[PBEsol] individual Al adatom at the Zn(0001) B-step with triangular microfacets (remark: the adatom is metastable, as it's lower once it enters or rearranges the surface): ΔE(terrace → step foot) = -0.689 eV
[RPBE] a single Ti adatom at a close-packed step of Al(100) (remark: the adatom is metastable, as it's lower once it enters or rearranges the surface): ΔE(terrace → step foot) = -0.516 eV
[PBEsol] single Ir adatom at a close-packed step of Ag(100) (remark: the adatom is metastable, as it's lower once it enters or rearranges the surface): ΔE(terrace → step foot) = -0.513 eV
[PBEsol] a single Fe adatom at a close-packed step of Cu(100): ΔE(terrace → step foot) = -0.531 eV
[PBEsol] a single Pt adatom at a close-packed step of Pt(100): ΔE(terrace → step foot) = -0.191 eV
[PBEsol] individual Au adatom at the Ru(0001) B-step with triangular microfacets: ΔE(terrace → step foot) = -0.575 eV
[RPBE] a single Ti adatom at a close-packed step of fcc Co(100): ΔE(terrace → step foot) = -0.436 eV
[RPBE] single Zn adatom at a close-packed step of Au(100): ΔE(terrace → step foot) = -0.041 eV
[PBEsol] single In atom adsorbed at an A-type, square-microfaceted step of Os(0001): ΔE(terrace → step foot) = -1.126 eV
[RPBE] a single Mg adatom at a close-packed step of Ni(100): ΔE(terrace → step foot) = -0.451 eV
[RPBE] single Pd adatom at a close-packed step of Rh(100): ΔE(terrace → step foot) = -0.241 eV
[RPBE] a single Pt adatom at a B step (with a triangular microfacet) of Ti(0001): ΔE(terrace → step foot) = -0.236 eV
[PBEsol] a single Zr adatom at a B step (with a triangular microfacet) of Pd(111) (remark: the adatom is metastable, as it's lower once it enters or rearranges the surface; the program warned about an electronic state): ΔE(terrace → step foot) = -1.254 eV
[RPBE] single Bi adatom at a close-packed step of W(110): ΔE(terrace → step foot) = -0.233 eV